Calculated properties

Crystal  System  Functional  Remark  Result
Re(0001) with a terrace Cl coverage of 1.0 nm⁻²  etch step *ReCl3 + *Cl → ReCl4(g) (the Re is an adatom, and takes Cl from the terrace), 1.05 nm² cell  r2SCAN+rVV10  -  Bader charge of the reacting Cl at the TS -0.53 e
Mo (110), bare  reaction MoCl5 → MoCl4* + Cl* at a full inhibitor layer of trimethylamine (bound by NMe3 → C3H8N* + ½ H2; 3.3 per nm²), 1.54 nm² cell  r2SCAN+rVV10  the inhibitors move aside, over an unknown barrier  net Bader charge of the reacting Cl atom at the TS -0.65 e
Ru(0001) with 6.0 Cl per nm² on its terrace  etch step *RuCl2 + *Cl → RuCl3(g) (the Ru is an adatom, and takes Cl from the terrace), 1.01 nm² cell  r2SCAN+rVV10  -  Bader charge of the reacting Cl at the TS -0.47 e
W(110) with 0.9 Cl per nm² on its terrace  etch step *WO2 + *Cl → WO2Cl(g) (the W is an adatom, and takes Cl from the terrace), 1.13 nm² cell  r2SCAN+rVV10  -  Bader charge of the reacting Cl at the TS -0.63 e